First-principles data

Formula & Space group & System & Functional & Remark & Result \\
\hline
ZrNi$_{5}$Pt$_{3}$ & Imm2 & - & GGA-PBEsol & - & energy of formation -0.3 eV per atom \\
Sc$_{2}$VAlO$_{6}$ & R3 & - & r²SCAN+rVV10 & - & largest spin moment on one atom 1.584 μB \\
Mg$_{2}$NiO$_{3}$ & P$\bar{3}$m1 & - & HSE & - & largest spin moment on one atom 1.731 μB \\
La$_{2}$Ir$_{2}$Cu & Immm & (100) slab, 4.3 Å film & GGA-PBEsol & - & work function 2.7 eV \\
K2RuF2Cl4 & C2/m & Rb substituting for K, 1 in 8 & HSE & doubtful & calculated widest gap near the Fermi level 2.227 eV \\
CaMnF$_{6}$ & Fm$\bar{3}$m & Ga substitutional on Mn (Ga$_{\mathrm{Mn}}$), 1 in 4 & GGA-PBEsol & doubtful: the moment doesn't fit the electron count, so bands are partly filled on this k-mesh & calculated widest gap near the Fermi level 2.193 eV; calculated gap between filled and empty levels 0.000 eV \\
Sc$_{5}$NiAg$_{4}$ & P4/mmm & - & GGA-PBEsol & without LO-TO splitting & top optical phonon 251 cm⁻¹ \\
HfTiBi & Pnma & (010) slab, 7.6 Å film & HSE & - & calculated band gap 0.0 eV \\
MgBeSn$_{2}$As$_{4}$ & I$\bar{4}$ & (100) slab, 14.4 Å film & vdW-DF2 & doubtful: it includes the strain energy of another functional's geometry & surface energy 0.7 J/m² \\
AgCuSn & F-43m & (110) surface, 6.4 Å film & HSE12s & - & calculated band gap 0.0 eV \\
SnPtS$_{2}$Se$_{2}$ & C2 & Ga substitutional on Sn (Ga$_{\mathrm{Sn}}$), 25% Ga & r²SCAN+rVV10+SOC & - & calculated gap between filled and empty levels 0.000 eV \\
WTi$_{2}$VC$_{4}$ & R3m & (11$\bar{2}$0) slab, 4.5 Å film & HSE12s & - & density of states within about 0.2 eV of the Fermi level 0.350 states/eV per atom \\